| formula | space group | case | expt. | theory | remark | result |
|---|---|---|---|---|---|---|
| hafnium nickel antimonide Hf$_{6}$NiSb$_{2}$ | P$\bar{6}$2m | (0001) biaxial strain, ε$_{∥}$ = +1%, ε$_{⊥}$ = 0 | - | PET-OMat-S (machine-learned potential) | - | energy relative to the unstrained cell 3.525 meV/atom; mean in-plane stress, positive in tension 2.641 GPa |
| barium strontium chloride BaSr$_{2}$Cl$_{6}$ | P$\bar{6}$ | under biaxial strain of -1.5% in the (0001) plane | - | SCAN | - | calculated band gap 5.25 eV |
| TbFe2RhGe2 | #65 | - | - | DFT-PBE | - | lattice constant a 5.177 Å; lattice constant b 9.610 Å; lattice constant c 3.800 Å |
| CuCrSi2O6 | C222 | - | - | DFT (r2SCAN) | - | largest spin moment on one atom 3.000 μB |
| TlNa2AgO2 | I4mm | - | - | MACE-MPA-0+D3(BJ) (machine-learned potential) | - | elastic constant C11 78.92 GPa; elastic constant C12 14.91 GPa; elastic constant C13 32.74 GPa; elastic constant C33 40.21 GPa; elastic constant C44 -7.13 GPa |
| cadmium manganese selenide CdMnSe$_{2}$ | Cm | +0.75% uniaxial deformation along [001] | - | DFT-PBEsol | - | largest spin moment on one atom 4.143 μB; energy relative to the unstrained cell 0.174 meV/atom; uniaxial stress, positive in tension 0.306 GPa |
| indium copper oxide In$_{3}$Cu$_{5}$O$_{4}$ | Cm | - | - | revPBE | doubtful: it includes the strain energy of another functional's geometry | formation energy -0.32 eV per atom |
| vanadium hafnium niobium oxide VHf$_{2}$NbO$_{8}$ | I$\bar{4}$ | - | - | TPSS | - | largest spin moment on one atom 1.766 μB |
| diamond-cubic Ge | - | - | bulk modulus 77.2 GPa (diamond, 298 K) | MACE-MPA-0 (machine-learned potential) | - | bulk modulus 74 GPa |
| Ga$_{2}$TeSe | R3m | under biaxial strain of -1.5% in the (0001) plane | - | PBE+D3(BJ) | - | energy relative to the unstrained cell 3.898 meV/atom; mean in-plane stress, positive in tension -1.478 GPa |
| silver sodium oxide AgNa$_{7}$O$_{4}$ | R$\bar{3}$m | - | - | MACE-MPA-0 (machine-learned potential) | without LO-TO splitting | highest zone-center phonon 479 cm⁻¹ |
| lithium tantalum niobium oxide Li$_{2}$TaNbO$_{6}$ | R3 | - | - | DFT-PBE | doubtful | electron effective mass 1.27 electron masses |
| CsKY$_{2}$Cd$_{2}$N$_{4}$ | I$\bar{4}$2m | under biaxial strain of +1.6% in the (001) plane | - | PET-MAD-S 1.6 (machine-learned potential) | - | energy relative to the unstrained cell 5.109 meV/atom; mean in-plane stress, positive in tension 2.092 GPa |
| tungsten titanium vanadium oxide W$_{2}$TiVO$_{8}$ | Pmmm | (001) biaxial strain, ε$_{∥}$ = +3%, ε$_{⊥}$ = 0 | - | PW91 | doubtful | density of states within about 0.4 eV of the Fermi level 0.688 states/eV per atom |
| Ruddlesden–Popper KLaTiO$_{4}$ | - | under biaxial strain of +1.6% in the (001) plane | - | DFT (r2SCAN) | - | energy relative to the unstrained cell 3.602 meV/atom; mean in-plane stress, positive in tension 2.650 GPa |
| tungsten molybdenum silicide W$_{2}$MoSi$_{6}$ | C2/m | under biaxial strain of +0.5% in the (010) plane | - | DFT-PBEsol | without LO-TO splitting | highest zone-center phonon 437 cm⁻¹ |
| Ge$_{2}$Si | Fm$\bar{3}$m | - | - | DFT (LDA) | - | volume 18.8 Å³ per atom |
| ZrNb5N6 | C2/m | - | - | DFT-PBE | doubtful: it includes the strain energy of another functional's geometry | formation energy -1.11 eV per atom |
| Al | Fm$\bar{3}$m | - | bulk modulus 76 GPa (polycrystal, average value) | DFT-PBEsol | - | bulk modulus 91 GPa |
| InSn$_{5}$ intermetallic | F222 | - | - | PET-OMat-S (machine-learned potential) | without LO-TO splitting | highest zone-center phonon 119 cm⁻¹ |
| SiO2 | Pna21 | - | SiO2 (α-quartz, P3121): formation enthalpy -911 kJ/mol (298 K) | SevenNet-0 (machine-learned potential) | - | formation energy -2.85 eV per atom |
| Ta$_{4}$Co$_{7}$Cu intermetallic | C2/m | - | - | AM05 | - | density of states within about 0.4 eV of the Fermi level 1.335 states/eV per atom |
| TaMo$_{3}$ intermetallic | Pm$\bar{3}$n | - | - | revPBE | - | formation energy 0.07 eV per atom |
| HCoSe2 | Cmcm | - | - | DFT-PBEsol | - | density 5.624 g/cm³; mean distance to the nearest neighbour 2.048 Å; lattice constant a 3.553 Å; lattice constant b 15.47 Å; lattice constant c 4.682 Å; mean distance from the Co site to its 6 nearest neighbours 2.364 Å |
| Pb$_{4}$SSe$_{2}$Te | Pmmm | - | - | DFT (LDA) | without LO-TO splitting | highest zone-center phonon 180 cm⁻¹ |
| TiCl4 | P2/c | -2.4% biaxial strain in the (001) plane | - | PET-MAD-S 1.6+D3(BJ) (machine-learned potential) | - | energy relative to the unstrained cell 2.603 meV/atom; mean in-plane stress, positive in tension -0.730 GPa |
| Cu11Ni | P-6m2 | - | - | DFT-PBEsol | doubtful | density of states within about 0.4 eV of the Fermi level 0.408 states/eV per atom |
| CsCl-type NaCl | - | - | NaCl (rock-salt, Fm-3m): band gap 8.5 eV (approximate) | DFT (LDA) | - | calculated smallest direct gap 4.600 eV |
| lanthanum ruthenium aluminum oxide La$_{2}$RuAlO$_{6}$ | R$\bar{3}$ | -0.5% uniaxial deformation along [0001] | - | DFT-PBEsol | - | volume 11.5 Å³ per atom |
| magnesium tin phosphide MgSnP$_{2}$ | P3m1 | - | - | DFT-PBE | - | calculated band gap 0.00 eV |
| anatase VO$_{2}$ | I4$_{1}$/amd | with the lattice vectors of TiO$_{2}$ | - | DFT (LDA) | - | magnetic moment 0.33 μB per atom |
| hafnium titanium oxide HfTiO$_{4}$ | I4$_{1}$md | under biaxial strain of +0.75% in the (001) plane | - | DFT-PBEsol | - | volume 11.6 Å³ per atom |